Computed values

PBEsol+D3 run on BPC₂, (110) slab, about 11 Å thick ({112} on the underlying tetragonal axes) finished: computed energy band gap = 0.37 eV
LDA run on monoclinic Ge₄Si₃C₃ (space group Cm, no. 8), substitutional Al impurity at the Ge site (Al(Ge)) (site 3 of 4), 1 in 12 (remark: doubtful: it includes the strain energy of another functional's geometry) finished: energy of substitution = -1.03 eV
PBE run on tetragonal Li₂KAgF₄ (space group I-4, no. 82) finished: B0 = 36 GPa
LDA run on rhombohedral B₂CSe (space group R3m, no. 160) (remark: doubtful) finished: CBM effective mass = 0.50 mₑ
LDA run on orthorhombic GeSi₅ (space group Imm2, no. 44), (100) face, 7.8 Å film, hydrogen-capped finished: valence band maximum below the vacuum level = 4.82 eV
LDA run on Li2GaAlTe4 (space group I-4), Br substituting for Te, 25% Br (remark: doubtful) finished: total magnetic moment per cell = 0.001 Bohr magnetons, largest single-site spin moment (m_max) = 0.000 Bohr magnetons
LDA run on trigonal ordered AlP₀.₅As₀.₅ (space group P3m1, no. 156) finished: unit-cell parameter a = 3.910 Å, lattice parameter c = 6.428 Å, crystallographic density Dx = 3.119 g/cm³, mean nearest-neighbour distance = 2.382 Å, min. internuclear distance = 2.366 Å
r2SCAN run on beta-manganese(II) pyrovanadate, (010) face, 4.3 Å film finished: valence band maximum below the vacuum level = 4.93 eV [measured: Mn2V2O7 (phase not stated): ionisation energy = 5.5 eV (n-type film, UPS)]